YNaSSe [Cmm2, no. 35] (in the YAgSSe lattice) was studied in r2SCAN+SOC, where its calculated band gap equals 2.3 eV.

Within DFT (PBEsol), Sc<sub>2</sub>Zr<sub>2</sub>FeRuCo<sub>2</sub> [I4mm, no. 107] is found to have a bulk modulus of 154 GPa.

FrCdI3 [Pm-3m] was studied in hybrid DFT (HSE06), where its calculated band gap equals 0.6 eV.

Co3CdN [Pm-3m] was studied in vdW-DF-cx, where its density of states within about 0.2 eV of the Fermi level equals 1.121 states/eV per atom, its spin polarisation near the Fermi level equals -50.49 % and its largest spin moment on one atom equals 1.007 μB.

AlPS2Se2 [P1] was studied in DFT (LDA), where its electron effective mass equals 0.59 m_e.

AgSnGaF<sub>6</sub> [P3, no. 143] (biaxial ε<sub>∥</sub> = +1.5%, (0001) plane) was studied in DFT (PBEsol), where its static dielectric constant equals 18.

Within OFR2, YbNi<sub>4</sub>Cd [F-43m, no. 216] (remark: 4f levels left out) is found to have a calculated band gap of 0.0 eV.

Within hybrid DFT (HSE06), Fr<sub>2</sub>NaBiH<sub>2</sub>F<sub>4</sub> [I4/mmm, no. 139] is found to have an electron effective mass of 0.64 m_e.

Within MS0, L12 CrPd3 [Pm-3m] is found to have a volume of 14 Å³/atom.

Within BEEF-vdW, ordered MoS<sub>0.5</sub>Te<sub>1.5</sub> [P-3m1, no. 164] (biaxial ε<sub>∥</sub> = -1%, (0001) plane) is found to have an energy relative to the unstrained cell of 2.634 meV/atom and a mean in-plane stress, positive in tension of -1.613 GPa.

Within SG4, RhCu<sub>5</sub> [P4/mmm, no. 123] is found to have a volume of 12 Å³/atom.

LaYSeTe [R3m, no. 160] was studied in DFT (r2SCAN) (remark: doubtful), where its resistivity times mean free path, ρλ (along c) equals 84.56 10⁻¹⁶ Ω m².

Within vdW-DF-cx, In<sub>3</sub>BP<sub>4</sub> [R3m, no. 160] is found to have a density of states within about 0.2 eV of the Fermi level of 0.037 states/eV per atom.

Within BEEF-vdW, Pt<sub>3</sub>SSe<sub>3</sub>Te<sub>2</sub> [P3m1, no. 156] is found to have a formation energy of -0.3 eV/atom.

ZrTiCu [P4/mmm, no. 123] was studied in r2SCAN+SOC, where its formation energy equals -0.1 eV/atom.

Within hybrid DFT (HSE06), Ba<sub>2</sub>Sr<sub>2</sub>AsBiO [Imm2, no. 44] is found to have a volume of 33 Å³/atom.